C_O + H near the interface of amorphous HfO₂ on amorphous InGaZn₄O₇, 0.2 Å into the amorphous HfO2 from interface 1 | HSE06 (remark: one site in one model; includes a wider rearrangement of the stack; an unsure charge correction; its depth differs with its charge; the passivant doesn't stay bonded at the defect; not checked against measurements) | binding energy (positive if bound) relative to interstitial H 5.8 Å into the amorphous InGaZn4O7 (Fermi level at the VBM of amorphous InGaZn4O7) -0.19 eV | binding energy (positive if bound) relative to interstitial H 5.8 Å into the amorphous InGaZn4O7 (Fermi level at mid-gap of amorphous InGaZn4O7) -0.19 eV